DFT results

Compound, Space group, System, Theory, Density of states within about 0.4 eV of the Fermi energy [states/eV per atom]
hafnium molybdenum germanide HfMoGe, P31m, "zirconium at the hafnium position, 1/9 substitution", r2SCAN+SOC, 0.814